Simulation summary

With DFT-r2SCAN, we obtain for BP (space group F-43m) (in tension along [100], other stresses relaxed) a d(B–P) of the most stretched bond at tensile strain ε = 12.5% of 2.034 Å, a d(B–P) of the most stretched bond at tensile strain ε = 15% of 2.051 Å, a d(B–P) of the most stretched bond at tensile strain ε = 17.5% of 2.069 Å, a d(B–P) of the most stretched bond at tensile strain ε = 20% of 2.089 Å, a d(B–P) of the most stretched bond at tensile strain ε = 22.5% of 2.109 Å and a d(B–P) of the most stretched bond at tensile strain ε = 25% of 2.130 Å.